Calculated properties

Q: What does DFT-HSE06 give for Fe replacing Ga next to a N interstitial in α-gallium mononitride (charge 0, spin 2, about Cs symmetry, nucleus: Ga with 4 N at 1.86 to 1.92 Å, 3.49 Å from the atom with the most spin)?
A: The C_Q(⁶⁹Ga) is 28.5 MHz, the quadrupolar asymmetry parameter η_Q is 0.33, the net spin within the atom's Voronoi cell is -0.008 electrons, the atomic s spin population ρ_s (PAW sphere) is -0.005 electrons, the integrated p spin density inside the atomic PAW sphere is -0.018 electrons and the N_d↑ − N_d↓ in the atom's PAW sphere is 0.002 electrons.